Calculated properties

1. CaO12Sn4Sr3 in Pm: r²SCAN elastic constant (C44) 96.3 GPa, elastic constant (C55) 85.3 GPa, elastic constant (C66) 86.4 GPa, elastic constant (C15) 2.0 GPa, elastic constant (C25) 2.1 GPa, elastic constant (C35) 2.4 GPa
2. La5SbSe4 in Immm: r2SCAN+rVV10 elastic constant (C11) 118 GPa, elastic constant (C12) 18.4 GPa, elastic constant (C13) 76.6 GPa, elastic constant (C22) 176 GPa, elastic constant (C23) 18.5 GPa, elastic constant (C33) 117 GPa
3. CoRhTe4 in P2/m: r2SCAN+rVV10 elastic constant (C46) -10.1 GPa
4. AgZn3Ga12 in C2/m: r²SCAN (remark: elastically unstable) elastic constant (C11) 115 GPa, elastic constant (C12) 42.4 GPa, elastic constant (C13) 58.0 GPa, elastic constant (C22) 79.9 GPa, elastic constant (C23) 62.6 GPa, elastic constant (C33) 64.7 GPa
5. Ba8SrSb6 in R-3: r2SCAN+rVV10 elastic constant (C11) 49.4 GPa, elastic constant (C12) 26.3 GPa, elastic constant (C13) 17.9 GPa, elastic constant (C33) 42.0 GPa, elastic constant (C44) 16.0 GPa, elastic constant (C14) 0.0 GPa
6. GaRuO4 in P21/c: r²SCAN elastic constant (C46) -39.4 GPa
7. P4PdSr3 in Immm: r²SCAN elastic constant (C11) 104 GPa, elastic constant (C12) 29.4 GPa, elastic constant (C13) 32.7 GPa, elastic constant (C22) 127 GPa, elastic constant (C23) 48.4 GPa, elastic constant (C33) 108 GPa
8. CoNi8 in I4/mmm: r²SCAN elastic constant (C11) 409 GPa, elastic constant (C12) 89.2 GPa, elastic constant (C13) 174 GPa, elastic constant (C33) 314 GPa, elastic constant (C44) 151 GPa, elastic constant (C66) 64.4 GPa
9. Bi3NbO7 in P-1: r²SCAN elastic constant (C24) 5.9 GPa, elastic constant (C25) -6.2 GPa, elastic constant (C26) -10.4 GPa, elastic constant (C34) 28.3 GPa, elastic constant (C35) 3.9 GPa, elastic constant (C36) -13.7 GPa
10. IrNbO6Sr2 in P21/m: r²SCAN elastic constant (C46) -9.7 GPa
11. Y3Co2Ga4 in C2/m: r²SCAN elastic constant (C44) 53.7 GPa, elastic constant (C55) 44.5 GPa, elastic constant (C66) 63.8 GPa, elastic constant (C15) 14.7 GPa, elastic constant (C25) -5.4 GPa, elastic constant (C35) -13.6 GPa
12. La2P4ScY in P2/m: r²SCAN elastic constant (C46) 16.0 GPa